Heusler Fe2MnSi, (110)-oriented surface, film thickness 5.8 Å by MACE-MPA-0 (machine-learned potential) → surface energy 2.2 J/m2
wurtzite GaP [P6_3mc], (10-10)-oriented surface, film thickness 6.6 Å by DFT-PBE (remark: doubtful: it includes the strain energy of another functional's geometry) → surface energy 0.6 J/m2; vs experiment: GaP (F-43m): surface energy = 1.5 J/m² (single crystal, (110) face, indentation bend fracture)
BaMgSi [P4/nmm], (100) surface, 9.2 Å film by WC (remark: doubtful: it includes the strain energy of another functional's geometry) → surface energy 0.8 J/m2
TiSc2SiO7 [Cm], (010)-oriented surface, film thickness 13.0 Å by DFT (r2SCAN) → surface energy 1.4 J/m2
rutile GeO2 [P4_2/mnm], (101)-oriented surface, film thickness 4.8 Å by DFT-PBE (remark: doubtful: it includes the strain energy of another functional's geometry) → surface energy 1.0 J/m2
Sn2CuAu [Imm2], (010)-oriented surface, film thickness 10.7 Å by DFT-PBE → surface energy 0.9 J/m2
AuRbBr3 [C2/m], (010)-oriented surface, film thickness 11.2 Å by PBEsol+D3 (remark: doubtful: it includes the strain energy of another functional's geometry) → surface energy 0.3 J/m2
Ru2PtNi [P4mm], (110) surface, 9.5 Å film by MACE-MPA-0 (machine-learned potential) → surface energy 2.4 J/m2
WMn [Cmmm], (010) surface, 12.8 Å film by DFT-PBEsol → surface energy 3.2 J/m2
NiFeB2 [Pmn2_1], (010)-oriented surface, film thickness 10.2 Å by PET-OMat-S (machine-learned potential) → surface energy 2.1 J/m2
Co2RhRu2 [R3m], (11-20)-oriented surface, film thickness 6.5 Å by DFT (r2SCAN) (remark: doubtful: it includes the strain energy of another functional's geometry) → surface energy 2.6 J/m2
HgMnTe2 [R3m], (11-20)-oriented surface, film thickness 6.8 Å by DFT-PBEsol (remark: not the ground state) → surface energy 0.3 J/m2